Computed values

CdMn3Te4 [No. 164], (10-10) face, 3.7 Å slab | DFT-r2SCAN (remark: not the ground state) | DOS within ~0.2 eV of EF: 0.467 states/eV per atom | spin polarization near EF: 35.25 % | largest on-site spin moment: 4.272 Bohr magnetons
NbWSi4 [No. 11], (010) face, 4.6 Å slab | DFT-PBE | DOS within ~0.2 eV of EF: 0.765 states/eV per atom
hexagonal niobium disilicide | DFT (LDA) | DOS within ~0.2 eV of EF: 0.391 states/eV per atom
LiZn [No. 221], (110) face, 8.6 Å slab | DFT-PBE | DOS within ~0.2 eV of EF: 0.481 states/eV per atom
PtAu [R-3m], (10-10) surface, 6.5 Å film | DFT-r2SCAN | DOS within ~0.2 eV of EF: 0.852 states/eV per atom
VIr3 [No. 139], (100) face, 3.8 Å slab | DFT-r2SCAN (remark: doubtful) | DOS within ~0.2 eV of EF: 1.013 states/eV per atom
AgCu [No. 156], (11-20) face, 6.9 Å slab | DFT (LDA) | DOS within ~0.2 eV of EF: 0.289 states/eV per atom
TiNiSi4 [R-3m] | RPBE | DOS within ~0.2 eV of EF: 0.361 states/eV per atom